Mg3ZnSi4As8 [P1] | DFT (PBEsol) | hole effective mass (harmonic mean over directions) 0.247 m_e | arithmetic mean of the Voigt and Reuss shear moduli 29.64 GPa | Hill-averaged Young's modulus 77.14 GPa | maximum zone-centre phonon frequency ω_max of the modelled cell 403.3 1/cm | alloy formation enthalpy from the Pna21 parent compounds MgSiAs2 and ZnSiAs2 7.358 meV/atom | Poisson's ratio νH in the Hill approximation 0.301
ordered Cd0.4Zn0.6S0.8Se0.2 [I-4m2, no. 119] | DFT (PBEsol) | hole effective mass (harmonic mean over directions) 0.321 m_e | arithmetic mean of the Voigt and Reuss shear moduli 24.09 GPa | Hill-averaged Young's modulus 64.71 GPa | elastic constant C11 109.0 GPa | elastic constant C12 36.15 GPa
BiHfRh [F-43m, no. 216] | DFT (PBEsol) | hole effective mass (harmonic mean over directions) 0.211 m_e | arithmetic mean of the Voigt and Reuss shear moduli 55.86 GPa | Hill-averaged Young's modulus 148.1 GPa | elastic constant C11 217.6 GPa | elastic constant C12 103.2 GPa
GaAlPSb [P2221] | DFT-LDA | hole effective mass (harmonic mean over directions) 0.157 m_e | maximum zone-centre phonon frequency ω_max of the modelled cell 390.9 1/cm
zinc titanium nitride [P3m1, no. 156] | HLE17 | hole effective mass (harmonic mean over directions) 0.452 m_e
AlLi2Se4Tl [I-4, no. 82] | r2SCAN meta-GGA | hole effective mass (harmonic mean over directions) 0.544 m_e
BiCsF6Zn [P312, no. 149] | r2SCAN meta-GGA (remark: doubtful: two programs disagree under PBEsol) | hole effective mass (harmonic mean over directions) 6.072 m_e
BiS2SeY [P2/m, no. 10] | LDA (VWN) (remark: doubtful) | hole effective mass (harmonic mean over directions) 0.449 m_e
AuGeLiS2Se2Sr [P1, no. 1] | AM05 | hole effective mass (harmonic mean over directions) 0.453 m_e
Ba2PbSe4Sr [P2/m, no. 10] | MS2 (remark: doubtful) | hole effective mass (harmonic mean over directions) 0.629 m_e
ordered Cs2S0.5Te0.5 [R-3m, no. 166] | DFT (PBEsol) (remark: doubtful) | hole effective mass (harmonic mean over directions) 2.038 m_e
Ga6InP7 [Imm2, no. 44] | DFT (PBEsol) | hole effective mass (harmonic mean over directions) 0.242 m_e | arithmetic mean of the Voigt and Reuss shear moduli 49.05 GPa | Hill-averaged Young's modulus 122.6 GPa | Poisson's ratio νH in the Hill approximation 0.250 | calculated Vickers hardness (empirical relation) 7.406 GPa